Computed values

When a (105)-oriented surface of Fe₁₃Co₂Rh₅ intermetallic [I4/mmm] is calculated with r²SCAN, the surface energy is 2.6 J/m2. When ordered Zr₀.₂₅Ti₀.₇₅MnFe (103) [P4̄m2] is calculated with r²SCAN, the surface energy is 2.3 J/m2. When a (100)-oriented surface of Li₆Ta₃Cl₁₃ (lithium tantalum chloride) [Fm3̄m] is calculated with r²SCAN, the surface energy is 0.1 J/m2. We ran r²SCAN on a (022̄1)-oriented surface of Hf₂MnAl₃ intermetallic [R3̄m] and found that its surface energy is 1.9 J/m2. We ran r²SCAN on a (011̄4)-oriented surface of MnAl₉Si₂ (manganese aluminum silicide) [P3̄m1] and found that its surface energy is 0.9 J/m2. We ran r²SCAN on the (110) surface of ScBP2 [I-42d] and found that its surface energy is 0.7 J/m2. We ran r²SCAN on a (112̄0)-oriented surface of Ta₂NbMn₃ intermetallic [P3̄m1] (no spin) and found that its surface energy is 3.2 J/m2. We ran r²SCAN on a (101̄1)-oriented surface of TaNb₈Ge (tantalum niobium germanide) [R3̄m] and found that its surface energy is 2.4 J/m2. When Be₇BO₇N (101̄0) [P3m1] is calculated with r²SCAN (remark: may be polar), the surface energy is 1.7 J/m2. When a (001)-oriented surface of Cs₃Ag₂AuBi₂ intermetallic [C2/m] is calculated with r²SCAN, the surface energy is 0.1 J/m2. When a (0001)-oriented surface of Zn₆FeGaO₉ (zinc iron gallium oxide) [P6₃/mmc] is calculated with r²SCAN+U, the surface energy is 2.1 J/m2. When a (0001)-oriented surface of TlZr₃F₁₃ (thallium zirconium fluoride) [P3̄m1] is calculated with r²SCAN+rVV10, the surface energy is 0.2 J/m2. When a (110)-oriented surface of YNb₂Al₄ intermetallic [I4/mmm] is calculated with r²SCAN, the surface energy is 1.8 J/m2. When RbPO₃ (001) [Cmcm] is calculated with r²SCAN (remark: perhaps lowered by a distortion), the surface energy is 0.4 J/m2. We ran r²SCAN on the (111) surface of Na3CdOF3 [P4/mmm] and found that its surface energy is 0.6 J/m2. We ran r²SCAN on a (213̄1)-oriented surface of Y₂Mn₃Al intermetallic [R3̄m] and found that its surface energy is 1.5 J/m2. We ran r²SCAN on the (10-13) surface of Hf2VRu3 [P-3m1] and found that its surface energy is 2.5 J/m2. We ran r²SCAN on a (101̄0)-oriented surface of Cs₂C₂ (cesium carbide) [P6̄2m] and found that its surface energy is 0.2 J/m2. When a (010)-oriented surface of TaNiB (tantalum nickel boride) [Pmmn] (no spin) is calculated with r²SCAN, the surface energy is 3.4 J/m2. When the (01-12) surface of Mn4TiTc3O12 [R3c] is calculated with r²SCAN+U (remark: may be polar), the surface energy is 1.5 J/m2. We ran r²SCAN+rVV10 on TlCaCd₄O(OH)₆F₅ (010) [Pm] and found that its surface energy is 0.9 J/m2. When CdBr₂Cl₃ (1̄22) [P1] is calculated with r²SCAN+rVV10 (remark: perhaps lowered by a distortion), the surface energy is 0.2 J/m2. We ran r²SCAN on the (001) surface of BiSbCl8 [Pnma] and found that its surface energy is 0.0 J/m2. We ran r²SCAN on a (100)-oriented surface of TcN (technetium nitride) [Pm3̄m] and found that its surface energy is 1.6 J/m2.